Computed values

tetragonal Mg5ZnO6 [No. 115] by MACE-MPA-0+D3(BJ) (machine-learned potential) => energy of mixing ΔE_mix (reference states: MgO and ZnO, both in space group Pm-3n) -2.877 meV atom⁻¹
tetragonal MgZn5O6 [No. 115] by MACE-MPA-0+D3(BJ) (machine-learned potential) => energy of mixing ΔE_mix (reference states: MgO and ZnO, both in space group Pm-3n) -2.458 meV atom⁻¹